## the reaction PtF4* → PtF3* + F* on Pt(111)
rev-vdW-DF2 results
Pt-F bond length in the transition state (breaking bond): 2.40 angstrom
imaginary frequency of the transition state (magnitude, rigid slab): 115 cm-1
net QTAIM charge on the adsorbate in the transition state: -1.01 e
ZPE correction to E_a,fwd: -0.03 eV